First-principles data

- sapphire (Al<sub>2</sub>O<sub>3</sub>), pair made of a substitutional Mg impurity at the Al site and a substitutional C impurity at the O site, in its lowest form at each charge: r2SCAN meta-GGA (remark: not checked against measurements) ε(0/1-) − E<sub>v</sub> 2.46 eV, dε(0/-1)/dP, referenced to the VBM 3 meV/GPa, pressure coefficient of the energy separation from the (0/-1) level up to the CBM 46 meV/GPa
- oxygen vacancy with added NH near the interface of orthorhombic Hf<sub>0.5</sub>Zr<sub>0.5</sub>O<sub>2</sub>(100) on amorphous SiO<sub>2</sub>, 0.3 Å into the orthorhombic Hf0.5Zr0.5O2 from interface 1: HSE06 hybrid DFT (remark: one site in one model; a metastable level; this method missed its lab check) trap energy above the o-Hf<sub>0.5</sub>Zr<sub>0.5</sub>O<sub>2</sub> valence band maximum, +1/0 transition 1.11 eV
- one Ar atom on free-standing monolayer 1H-WS2 with a vacancy of one W and three of its S neighbours (cut from the upper face): HSE06-D3(BJ) on r2SCAN+rVV10 geometries (remark: r2SCAN+rVV10 missed its lab check on the few such cases measured; the defect has reconstructed, with an atom moved to another site) E<sub>ads</sub> in the upper-side physisorption well (negative = bound) -0.194 eV, ΔE (in-pore well, vs. free gas) -0.183 eV
- aqueous-phase ligand exchange between [TeF<sub>2</sub>(OH)<sub>2</sub>(H<sub>2</sub>O)] and HF yielding [TeF<sub>3</sub>(OH)(H<sub>2</sub>O)] + H<sub>2</sub>O: r2SCAN-D4/SMD//B3LYP-D4 with 12 explicit outer waters (remark: not checked against measurements, and ωB97M-V/SMD's mean absolute error on binding constants is 2.5 log units) logarithm of the equilibrium constant (log_10 K) at 25 °C -0.6
- heavily doped InGaZnO<sub>4</sub> (R3m) in which 3.1×10²¹ bromine atoms per cm³ replace 6.25% of the oxygen atoms, crystal with Ga and Zn in separate layers, periodic array of neutral dopants, site beside 1 Ga and 3 Zn, at the undoped r2SCAN lattice, site symmetry 3m, no spin-orbit coupling: HSE06 on r2SCAN geometries (remark: not checked against measurements; the structure may be peculiar to so small a cell) ratio of free-electron concentration to dopant concentration 1
- a-InGaZnO (In:Ga:Zn = 2:1:3), O atom (bonded to 2 In and 1 Ga; 3.76 Å from the defect) at interstitial H (charge +1; as a hydroxyl; nearest metals Ga at 2.4 Å, Zn at 2.6 Å, Zn at 2.7 Å, In at 2.7 Å and Ga at 3.0 Å): LAK on r2SCAN geometries (remark: such values missed their lab check; a learned potential made the glass; the sign means little, as η is near 1) NQCC C_Q for ¹⁷O 3.27 MHz
- the reaction CH3CH(CH2)CH3* → CH3C(CH2)CH3* + H* on Al/Cu-terminated η2-CuAl(001) (axes b < c < a): r2SCAN+rVV10//rev-vdW-DF2 (remark: not checked against measurements) energy change of the surface reaction, each species adsorbed on its own 0.41 eV
- amorphous In-Ga mixed oxide with a molar In-to-Ga ratio of 1:1, H atom (of a hydroxyl; nearest O at 0.972 and 2.14 Å; its O has In at 2.12 Å (which has 6 O), In at 2.12 Å (5 O), In at 2.64 Å (6 O); H at 1.87 Å) at two interstitial H from a split H2 (charge 0; as one H on metal and a hydroxyl; the metals nearest to either H are In at 1.8 Å, Ga at 2.3 Å, In at 2.7 Å, In at 2.7 Å and In at 2.8 Å): r2SCAN meta-GGA (remark: such values missed their lab check, which had only other elements; a learned potential made the glass) ²H NMR quadrupolar coupling parameter C_Q 0.275 MHz, η (EFG) 0.06
- the reaction Mo((CH3)3CN)2(N(CH3)2)2* → Mo((CH3)3CN)(N(CH3)2)2* + (CH3)3CN* on Si-terminated tetragonal MoSi2(112) precovered with 3.6 I per nm², 1.65 nm² cell: harmonic transition-state theory on optB88-vdW//rev-vdW-DF2 (remark: the same calculation in rev-vdW-DF2 missed its lab check on clean surfaces' barriers; the surface itself rearranges; may be too fast, as any rise to the separated fragments isn't counted) log10(k<sub>1</sub>/s⁻¹), forward step, T = 200 °C -10.6, log10(k<sub>1</sub>/s⁻¹), forward step, T = 300 °C -6.5, log10(k<sub>1</sub>/s⁻¹), forward step, T = 400 °C -3.7, log10 of the unblocked reaction probability per gas-surface encounter at 300 °C (no blocking by the layer) -7.1
- monoclinic (P21/c) Hf0.5Zr0.5O2, clamped to the polar phase's (101) plane at -1% biaxial strain, in its own lowest orientation, one quasi-random Hf16Zr16O64 cell: DFT (PBEsol) (remark: not checked against measurements; the monoclinic phase is strongly distorted) calculated band gap 4.3 eV
- InP in F-43m, ordered alloy with Si on 1 of 8 P sites, neutral In8P7Si cell of symmetry F-43m, in tension along [111], other stresses relaxed: r2SCAN meta-GGA In-P bond length (most elongated bond of this type) under a tensile strain of 12.5% 2.812 Å, In-P bond length (most elongated bond of this type) under a tensile strain of 15% 2.903 Å, In-P bond length (most elongated bond of this type) under a tensile strain of 17.5% 3.045 Å, In-P bond length (most elongated bond of this type) under a tensile strain of 18.8% 3.116 Å, In-P bond length (most elongated bond of this type) under a tensile strain of 20% 3.412 Å
- gaseous TaOCl3, name: trichlorooxotantalum: binary-encounter-Bethe (BEB) theory on G0W0 levels//ωB97X-D3(BJ) (remark: not checked against measurements) electron-impact total ionization cross section (TICS) at 200 eV 11.7 Å², electron-impact total ionization cross section (TICS) at 500 eV 6.90 Å², electron-impact total ionization cross section (TICS) at 1000 eV 4.18 Å²
- amorphous Ga-Zn mixed oxide with a molar Ga-to-Zn ratio of 2:1, Zn atom (bonded to 4 O; 3.74 Å from the defect) at an O vacancy (charge 0; the missing O was bonded to 2 Ga and 2 Zn; nearest metals Zn at 1.6 Å, Zn at 1.6 Å, Ga at 1.9 Å, Ga at 2.5 Å and Ga at 3.5 Å): HSE06 on r2SCAN geometries (remark: such values missed their lab check; a learned potential made the glass) ⁶⁷Zn NQCC (C_Q) 13.7 MHz
- amorphous In-Zn mixed oxide with a molar In-to-Zn ratio of 5:1, In atom (with a share of the trapped electrons; neighbours O at 2.13, 2.15, 2.34 and 2.54 Å; nearest metal In at 2.93 Å; 1.7 Å from the defect) at an O vacancy holding one H (charge -1; as H on metal; the missing O was bonded to 3 In; nearest metals In at 1.7 Å, In at 1.9 Å, In at 2.3 Å, Zn at 3.0 Å and In at 3.8 Å): r2SCAN meta-GGA (remark: such values missed their lab check, which had only other elements; a learned potential made the glass; it may ionize in a larger cell; metals trap two of the electrons, and in HSE06 such forms are almost never as stable as charge +1; the sign means little, as η is near 1) ¹¹⁵In C_Q -302 MHz, η (EFG) 0.91
- hexagonal Re in P6<sub>3</sub>/mmc, no. 194, freestanding 0.74-nm-diameter nanowire oriented along the [2-1-10] direction, 8 atoms per repeat, 300 K, current along the wire: PBEsol on rescaled r2SCAN geometries (remark: not checked against measurements; partly reconstructed from the ideal cut) ballistic conductance at E − E<sub>F</sub> = -0.2 eV 7.33 G₀, ballistic conductance at E − E<sub>F</sub> = -0.1 eV 6.62 G₀, ballistic conductance at E − E<sub>F</sub> = +0.1 eV 7.14 G₀, ballistic conductance at E − E<sub>F</sub> = +0.2 eV 7.57 G₀
- NH<sub>2</sub>O⁻ attack on cluster-modeled low-k organosilicate (Si(OH)<sub>2</sub>F-CH<sub>3</sub>) in water with Si-C bond rupture, 3 further explicit waters, etchant at 1 mol/L, associative path: PBE0-D3(BJ)/SMD//B3LYP-D4 (remark: this method missed its lab check; B3LYP-D4 and ωB97M-V disagree, so the saddle may be misplaced) Gibbs free energy barrier at 25 °C (largest rise from the reactants or any preceding minimum) 150.6 kJ/mol, log10 of the Eyring rate constant per bond (s⁻¹) at 25 °C and 1 M etchant -13.6
- an extra Ag atom in amorphous Zn2SiO4, charge +1, mean over cells' lowest sites: r2SCAN meta-GGA (remark: a learned potential made the glass) electrons lost by Ag according to Bader charge analysis 0.68 e, total magnetisation 0.0 μ_B
- single Zr adatom at a densely packed step edge of Ir(100): transition-state theory on PBEsol with r2SCAN+rVV10's prefactor (remark: the same calculation in r2SCAN+rVV10 missed its lab check on barriers) single-path rate of terrace migration by hopping at 25 °C 1.1e-05 s⁻¹, single-path rate of terrace migration by hopping at 100 °C 0.033 s⁻¹, single-path rate of terrace migration by hopping at 250 °C 320 s⁻¹, single-path rate of terrace migration by hopping at 400 °C 51000 s⁻¹
- bare GaN(10-10), C atom (bonded to H and 2 C; one of 4 alike) of intact adsorbed MgCp2, coverage 1.01 per nm²: r2SCAN on r2SCAN+rVV10 geometries (remark: partly dissociated, with a bond stretched by over 18%) initial-state Bader charge of C (no core hole) -0.19 e, QTAIM charge of C in the presence of the core hole, including the hole's charge -1.26 e, extra electrons in the adsorbate's Bader volumes with the core hole relative to the ground state (overestimate of charge transfer) 0.25, spread of initial-state C 1s binding-energy shifts over like sites (maximum minus minimum) 0.33 eV
- amorphous SnO2, one N2 molecule, at one cell's bottleneck, centred 1.64 Å from the nearest atom of the undisturbed glass, closest contact N to O 2.26 Å, at the transition state: r2SCAN+rVV10 (remark: a learned potential made the glass; for the intact gas, which may also react with the glass; what the saddle joins is unconfirmed; the top is approximate, as no saddle converged) net charge of the molecule from Bader analysis -0.19 e, bond length of the molecule 1.121 Å, maximum displacement d<sub>max</sub> of any glass atom 0.73 Å, glass-network distortion energy ΔE<sub>dist</sub> 1.54 eV
- SiH<sub>3</sub>CH<sub>3</sub> on C<sub>6</sub>H<sub>6</sub>-covered C54 TiSi<sub>2</sub>(111) (Si-terminated, initially 1.7 C<sub>6</sub>H<sub>6</sub>/nm²), 1.82 nm² cell: rev-vdW-DF2 (remark: an adsorbed state may be short-lived) shortest Si-Ti distance (adsorbate Si, surface Ti) 2.78 Å, minimum Si(ads)-Si(surf) bond distance 2.83 Å, shortest H-Si distance (adsorbate H, surface Si) 1.77 Å, shortest H-Ti distance (adsorbate H, surface Ti) 1.85 Å, length of the C–H bond in the adsorbed state 1.10 Å, length of the C–Si bond in the adsorbed state 1.90 Å
- α-cristobalite SiO<sub>2</sub>(101) surface with 4.9 single silanol groups per nm², band of the antisymmetric C-H stretch of CH3 bonded to Si (6 modes per cell) at the reacting site before the step O-SiMe3* + Al2Me6 → O-Al2Me5* + SiMe4 (earlier: SiMe3(NMe2) binds at O-H and loses NMe2 as HNMe2), 1.6 nm² cell: rev-vdW-DF2 (remark: not checked against measurements) IR intensity per cell from the dynamic dipole normal to the surface 14 km/mol
- the reaction CH3NH2* → CH3NH* + H* on Al-terminated NiAl(100): r2SCAN+rVV10//rev-vdW-DF2 (remark: not checked against measurements) energy change of the surface reaction, each species adsorbed on its own -0.91 eV
- a-InGaZnO (In:Ga:Zn = 1:3:2), Zn atom (bonded to 4 O; 2.63 Å from the defect) at interstitial H (charge +1; as a hydroxyl; nearest metals Zn at 2.2 Å, Zn at 2.4 Å, In at 2.6 Å, Zn at 2.6 Å and Ga at 2.9 Å): LAK on r2SCAN geometries (remark: such values missed their lab check; a learned potential made the glass) ⁶⁷Zn NQCC (C_Q) 36.2 MHz
- zinc blende GaAs, pair made of a substitutional Sn impurity at the Ga site and antisite As on the Ga sublattice, charge 0, spin 1/2, about Cs symmetry, nucleus: As with 2 Ga at 2.45 Å and 1 Sn at 2.57 Å, 3.24 Å from the atom with the most spin: DD-PBE0 on HSE06 geometries (remark: the isotropic part lacks core polarization) A<sub>iso</sub>(⁷⁵As) 97.7 MHz, axial component T of the As-75 hyperfine tensor (A∥ = a<sub>iso</sub> + 2T) 3.84 MHz
- amorphous In-Zn mixed oxide with a molar In-to-Zn ratio of 1:1, In atom (bonded to 5 O; to 4 O without the defect; 3.41 Å from the defect) at an O vacancy with one H 3.4 Å away (charge -1; as H on metal; the missing O was bonded to 3 In and 1 Zn; the metals nearest to the vacant site are Zn at 1.6 Å, In at 1.9 Å, In at 1.9 Å, In at 2.8 Å and In at 3.4 Å): LAK on r2SCAN geometries (remark: such values missed their lab check, which had only other elements; a learned potential made the glass; it may ionize in a larger cell; metals trap two of the electrons, and in HSE06 such forms are almost never as stable as charge +1) ¹¹⁵In C_Q -178 MHz
- ferroelectric orthorhombic HfO<sub>2</sub>, pair made of a substitutional Mg impurity at the Hf site and a substitutional C impurity at the O site, charge +1, at a 3-fold site of O, C1 symmetry, atom: the defect's C, with 2 O, 1 Mg and 1 Hf as neighbours: r2SCAN meta-GGA largest wavenumber from the one-atom partial Hessian (rest of the lattice frozen) 930 cm⁻¹, second-highest vibrational wavenumber from the single-atom partial Hessian (all other atoms frozen) 723 cm⁻¹, Einstein wavenumber along the softest principal axis (all other atoms fixed) 471 cm⁻¹
- Al,H-codoped polar orthorhombic HfO<sub>2</sub> (Pca2₁) with Al on 6.25% of cation sites and H on 3.12% of anion sites, stress-free, one quasi-random Hf30Al2O62H2 cell, single domain, axis 1 the long one and 3 along the polarization as counted from fluorite: HSE06 hybrid DFT (remark: not checked against measurements) piezoelectric stress constant e33 -1.58 C m⁻², piezoelectric stress constant e31 -1.95 C m⁻², piezoelectric stress constant e32 -1.42 C m⁻², piezoelectric stress constant e15 -0.37 C m⁻², piezoelectric stress constant e24 0.53 C m⁻²
- reaction Ru(CH3)Cp(CO)2* → RuCp(CO)2* + CH3* on Ru(0001) precovered with 10.1 O per nm², 1.59 nm² cell: r2SCAN+rVV10//rev-vdW-DF2 (remark: the same calculation in rev-vdW-DF2 missed its lab check on clean surfaces' barriers; any barrier to entering the layer is left out) apparent activation barrier, referenced to the gas-phase reactant -0.33 eV
- zinc blende ZnS, substitutional Sc impurity at the Zn site, net spin 0 μB at charge +1 and 1 μB at charge 0: HSE06 hybrid DFT ε(1+/0) − E<sub>v</sub> 3.03 eV, E<sub>c</sub> − ε(1+/0) 0.34 eV [measured: ZnS (phase not stated): defect level below the conduction band 0.35 eV (for Sc, donor, on Zn site)]
- beta-Ga<sub>2</sub>O<sub>3</sub> in C2/m, no. 12, Si at an interstitial site, charge +4, no free-carrier scattering, 1e20 defects/cm³: PBEsol (partly with r2SCAN force constants) + T-matrix and Boltzmann transport (remark: the same calculation in r2SCAN missed its lab check on dopants that give free carriers; the defect's scattering is probably a little low; the longest shear waves are probably too slow; rough, as a distortion around the defect is nearly unstable) average phonon-defect scattering rate at 1 THz due to force-constant changes only 430 ns⁻¹
- substrate-free ultrathin film of anatase-type TiO<sub>2</sub> (parent space group I41/amd, (110) orientation, 12 cation layers), with 1 HF taken up on each face per 25 Å² cell: LDA on r2SCAN+rVV10 geometries (remark: not checked against measurements) specific surface energy (mean of both faces, relative to the crystal and free HF at 0 K) 0.0 J m-2, adsorption energy per HF relative to the bare film (negative if favorable) -2.240 eV